First-principles data

When a Si atom (in Cl2Si; bonded to 2 Cl, and to N of the surface) of the adsorbed product of the step N-SiCl3* + H → N-SiCl2* + HCl (earlier: SiCl4 binds at N-H and loses Cl as HCl) on β-Si3N4(0001) with 6.0 NH2 and 6.0 NH per nm² (coverage 0.67 per nm²) is calculated with r²SCAN on r²SCAN+rVV10 geometries (remark: the product may have lower forms; less sure, as electrons probably drifted into a level that the hole pulls down), the Bader atomic charge q(Si) in the core-hole final state, hole charge counted is 1.87 e, the local spin moment ms(Si) with the core hole present is 0.19 Bohr magnetons and the ΔN_Bader of the adsorbate (core-hole state minus ground state, overestimates charge transfer) is 0.62.

When an N atom (in a molecule with no bond to the surface; bonded to 2 H and C; accepting an H bond from O, donating 2 H bonds to O) of intact adsorbed aniline on α-cristobalite SiO₂(101) surface with 2.4 OSi(CH3)3 and 2.4 OH groups per nm² (surface coverage 0.61 nm⁻²) is calculated with r²SCAN+rVV10 (remark: one of several forms of this termination), the minimum bond distance r_min(N–H) is 1.01 Å, the max. N-H bond distance is 1.02 Å, the length of the N–C bond is 1.41 Å, the H-bond distance as acceptor, measured to the H on the donor O is 1.85 Å, the shortest H···O distance as hydrogen-bond donor is 2.11 Å and the height above the topmost non-hydrogen atom of the adsorbate-free surface is -1.7 Å.

When gaseous CF3OCF=CF2 (name: perfluoro(methyl vinyl ether)) is calculated with ωB97M-V//ωB97X-D3(BJ), the C 2p component of the MO hosting the attached electron after geometry relaxation of the anion is 58 %, the C 2s component of the MO hosting the attached electron after geometry relaxation of the anion is 16 %, the F 2p component of the MO hosting the attached electron after geometry relaxation of the anion is 15 %, the added-electron orbital character not attributable to occupied free-atom shells (geometry-optimized anion) is 10 % and the r.m.s. radius of the attached electron's orbital in the geometry-optimised anion is 1.6 Å.

When the recoil ejection of SiCl3 from the surface of initially bare Si(100), with buckled dimers (p(2×2)), then modified (added HCl: 6.8 per nm²) (kick along the outward normal to the group SiCl3 as a whole, which has 1 Si-Si bond to the surface and whose Si lies 1.03 Å below the highest atom, 1.18 nm² cell at 0 K) is calculated with PBEsol on r²SCAN geometries (remark: the same calculation in r2SCAN missed its lab check on differences between elements' cohesive energies), the energy cost of removing a neutral SiCl₃ group with both fragment and surface held rigid is 2.99 eV.

We ran r²SCAN on r²SCAN+rVV10 geometries on a surface O atom (bonded to 2 Hf, and to Ta of the adsorbate; 0.1 Å above the adsorbate-free surface's top heavy atom; one of 2 alike) beside the adsorbed product of the step O-H* + TaCl5 → O-TaCl4* + HCl on hydroxylated m-HfO₂(001) at a bridging OH coverage of 7.6 nm⁻² (surface coverage 0.95 nm⁻²) (remark: the product may have lower forms) and found that its ground-state QTAIM charge of O is -1.21 e and its Bader atomic charge q(O) in the core-hole final state, hole charge counted is -0.76 e.

When the splitting of surface-bound N₂H₄ into 2 surface-bound NH₂ fragments on the (0001) face of ruthenium already carrying 5.9 NH per square nanometer (slab cell with a surface area of 1.02 nm²) is calculated with optB88-vdW//rev-vdW-DF2 (remark: the same calculation in rev-vdW-DF2 missed its lab check on clean surfaces' barriers; any barrier to entering the layer is left out), the transition-state energy relative to the gas-phase reactant is -0.98 eV.

We ran GGA-PBEsol on Y-doped wurtzite GaN with Y on 16.7% of cation sites ((0001) layer biaxially strained by +2%, one Ga₄₀Y₈N₄₈ quasirandom cell, no configurational averaging) (remark: the same calculation in HSE06 missed its lab check) and found that its computed E_gap (counting any defect levels) is 1.62 eV.

We ran DD-PBE0 on HSE06 geometries on the (V_Ga + Hᵢ) complex in monoclinic gallium oxide (charge -1, spin 1/2, on the Ga site with 4 O at a mean 1.84 Å, about Cs symmetry, nucleus: Ga with 4 O at 1.82 to 1.86 Å, 4.27 Å from the atom with the most spin) and found that its e²qQ/h for ⁶⁹Ga is 15.8 MHz and its atomic spin population (Voronoi partitioning) is 0.000 electrons.

When the gas-phase reaction Sr(iPrCp)2 → Sr(iPrCp) + iPrCp is calculated with a collision-limit estimate on CCSD(T)//PBE0-D3(BJ) (remark: not checked against measurements), the maximum possible log10 k∞ at 200 °C, k∞ in s⁻¹ is -21.2, the maximum possible log10 k∞ at 300 °C, k∞ in s⁻¹ is -13.9 and the maximum possible log10 k∞ at 400 °C, k∞ in s⁻¹ is -8.7.

We ran ωB97X-D3(BJ) on the gas-phase reaction SiCl3(CH2CH2CH3) + Si(OH)(CH3)(OSiH3)2 → Si(CH3)(OSiH3)2(OSiCl2(CH2CH2CH3)) + HCl (second reactant: a molecular model of a silanol beside a methyl; surface modeled: a low-k organosilicate) and found that its entropy of activation at 298 K and 1 bar (singlet pathway, from separated reactants) is -231.6 J/(mol K) and its ZPE(TS) − ΣZPE(isolated reactants) for the singlet path is 3.8 kJ/mol.

When aqueous-phase [Cr(C₆H₅N₃)(H₂O)₅]3+ (octahedral, quartet, ligand bound by 1 ring N, protonated at ring N; ligand, in any protonation state: benzotriazole) is calculated with B3LYP-D4/C-PCM with 12 explicit outer waters, the mean Cr–N_ring bond distance is 2.054 Å, the d_avg(Cr–OH₂) is 1.998 Å, the number of hydrogen bonds accepted from the solute by outer-shell water molecules is 11 and the number of hydrogen bonds accepted from outer-sphere water molecules is 0.00.

When Cu interstitial in a-HfO₂ (defect charge +1, EF at mid-gap, mean over cells (lowest-energy site in each)) is calculated with DD-PBE0 on r²SCAN geometries (remark: not checked against measurements; a learned potential made the glass; the glass settled further in some cells), the solution energy with a gas-phase Cu atom as reference is -2.50 eV.

We ran ωB97M-V//PBE0-D3(BJ) on the gas-phase reaction cyclo[CH2CH2CH2CH2CHCH] → chd + H2 (chd: 1,3-cyclohexadiene) (remark: this method missed its lab check on main-group barriers) and found that its ΔH‡(298 K), single step is 259.9 kJ/mol.

We ran r²SCAN on an O atom (bonded to 2 In and 2 Zn at 1.94 to 2.25 Å) in amorphous phase of In-Ga-Zn-O with 2:1:3 cation stoichiometry (defect-free, melt-quenched sample 1) (remark: such values missed their lab check; a learned potential made the glass) and found that its C_Q(¹⁷O) is 2.66 MHz and its quadrupolar asymmetry parameter ηQ is 0.65.

When an unsupported monoclinic θ-Al₂O₃(001) film (C2/m, 6 cation layers) (planes indexed in a 11.8 × 2.9 × 5.6 Å lattice, (2×1) surface mesh, loading of 5 H₂O/34 Å² on each face) is calculated with PBEsol on r²SCAN+rVV10 geometries (remark: not checked against measurements), the energy relative to bulk corundum (α phase, R3̄c) and isolated H₂O at 0 K is -125.0 meV per cation and the energy of the crystal that it was cut from relative to the bulk α (corundum, R-3c) phase is 94.7 meV per cation.

When osmium replacing molybdenum at the pure screw (1/2)⟨111⟩ dislocation in molybdenum (Mo) (No. 229) (slip vector 1/2⟨111⟩, line sense along ⟨111⟩, one defect per 8.1 Å of dislocation length) is calculated with RPBE on PBEsol geometries (remark: the same calculation in r2SCAN missed its lab check in other metals), the dislocation binding energy Eb (Eb > 0 means attraction) is 0.43 eV.

We ran rev-vdW-DF2 on Cp adsorbed on Si-terminated Mo3Si(110) and found that its d_min(C–Mo), adsorbate C to surface Mo is 2.64 Å, its d_min(C–Si), adsorbate C to surface Si is 2.02 Å and its longest C-C bond length in the adsorbate is 1.48 Å.

We ran r²SCAN+rVV10 on Hf₀.₅Zr₀.₅O₂:La,Y (P21/c monoclinic), La on 6.25% and Y on 6.25% of cation sites, compensating vacancies on 3.12% of O sites (fully relaxed, single Hf₁₄Zr₁₄La₂Y₂O₆₂ SQS) and found that its monoclinic cell angle is 98.1 deg and its cell volume normalized per cation site is 35.45 Å^3.

We ran LAK + Boltzmann transport with a constant mean free path on LaNi₂AsN (No. 63) (r2SCAN cell and atomic positions, with b > c > a) (remark: the same calculation in r2SCAN missed its lab check; a component's sign depends on the scattering that is assumed) and found that its ordinary low-field Hall coefficient RH for B ∥ a at 295 K (negative for electrons) is 1.30 ×10⁻¹⁰ m³/C, its ordinary low-field Hall coefficient RH for B ∥ b at 295 K (negative for electrons) is -0.302 ×10⁻¹⁰ m³/C, its low-field ordinary Hall coeff. (295 K, B ∥ c, n-type negative) is -0.849 ×10⁻¹⁰ m³/C and its low-field ordinary Hall constant at 295 K, averaged over field directions (positive if hole-like) is 0.050 ×10⁻¹⁰ m³/C.

We ran r²SCAN+rVV10 on polar orthorhombic (Pca21) HfO2 with Gd on 12.5% of the cation sites and compensating vacancies on 3.12% of the O sites (stress-free, one quasi-random Hf28Gd4O62 cell, uniform polarization reversal with oxygen crossing the cation planes, through Pbcm) (remark: 4f levels left out) and found that its transition-state volume per cation is 33.52 Å^3 and its computed E_gap (at the transition state) is 3.77 eV.

We ran DLPNO-CCSD(T)/CBS//B3LYP-D4 plus ωB97M-V/SMD solvation on aqueous-phase Si–O bond rupture by HF₂⁻ in a strained SiO₂ model (SiF₂-O unit of the SiF₂O(SiH₂O) ring) (3 added explicit waters, c(etchant) = 1 mol/L, along the associative path) (remark: this method missed its lab check) and found that its Gibbs free energy barrier at 25 °C (largest rise from the reactants or any preceding minimum) is 44.1 kJ/mol and its log10 of the reaction rate per bond in 1/s from the Eyring equation at 25 °C with 1 M etchant is 5.1.

We ran ωB97M-V//ωB97X-D3(BJ) on the reaction Zn(SiH₃)(g) → Zn(g) + SiH₃(g) (remark: not checked against measurements) and found that its bond dissociation energy (BDE) at 0 K is 0.62 eV.

We ran scalar-relativistic CCSD(T) on a free pair of neutral iron and molybdenum atoms (lowest-lying state found, classical elastic scattering, repulsive part of the interaction, vs. relative kinetic energy) (remark: not checked against measurements; less sure, as one determinant describes the pair poorly) and found that its diffusion cross-section Q⁽¹⁾ at E = 100 eV is 3.54 Å², its diffusion cross-section Q⁽¹⁾ at E = 300 eV is 2.32 Å², its diffusion cross-section Q⁽¹⁾ at E = 1000 eV is 1.35 Å² and its diffusion cross-section Q⁽¹⁾ at E = 3000 eV is 0.716 Å².

When the reaction Co* + 2 Cl* + 2 HCOOH(g) → Co vacancy + Co(HCOO)2(g) + 2 HCl(g) at a top Co atom (originally bonded to 5 Cl) on CoCl₂(101̄4) (1.49 nm² slab cell) is calculated with rev-vdW-DF2//r²SCAN+rVV10 (remark: r2SCAN+rVV10 missed its lab check on which materials etch), the energy of the overall reaction per atom removed is 2.67 eV.